Simulation summary

MgVCo₂ [P4/mmm, tetragonal] / LDA / density of states within about 0.2 eV of the Fermi energy 0.838 states/eV per atom / average Fermi velocity 2.022 10⁵ m/s / spin polarization around the Fermi energy 29.64 % / largest on-site spin moment 0.547 Bohr magnetons
Sr2Pt2Al3 [C2/m], (100) surface, 9.7 Å film / r2SCAN / density of states within about 0.2 eV of the Fermi energy 0.499 states/eV per atom